Within r²SCAN+rVV10, CaNa4Ge2Se6 (C2) is found to have a splitting of the top two valence bands of 0.10 eV.
NH4TcO4 (I41/a) was studied in r²SCAN+rVV10, where its splitting of the top two valence bands equals 0.00 eV.
Within r²SCAN+rVV10, ZnBr2·2H2O (Immm) is found to have a splitting of the top two valence bands of 0.00 eV.
C3S2Cl4 (P21/c) was studied in r²SCAN+rVV10, where its splitting of the top two valence bands equals 0.00 eV.
Within r²SCAN+rVV10, GaLa3Te6 (Cmc21) is found to have a splitting of the top two valence bands of 0.08 eV.
dolomite (CaMgC2O6) was studied in DFT (r2SCAN), where its splitting of the top two valence bands equals 0.01 eV.
C14H17NO3S (P21) was studied in r²SCAN+rVV10, where its splitting of the top two valence bands equals 0.00 eV.
Within DFT (r2SCAN), NaB13C2 (Imma) is found to have a splitting of the top two valence bands of 0.34 eV.
RbErBeF6 (P21/m) was studied in DFT (r2SCAN), where its splitting of the top two valence bands equals 0.00 eV.
Within DFT (r2SCAN), ZnMg5O6 (C2/m) is found to have a splitting of the top two valence bands of 0.25 eV.
ZnCaPF (P4/nmm) was studied in DFT (r2SCAN), where its splitting of the top two valence bands equals 0.00 eV.
Within DFT (r2SCAN), Ti2Y2O5Se2 (I4/mmm) is found to have a splitting of the top two valence bands of 0.00 eV.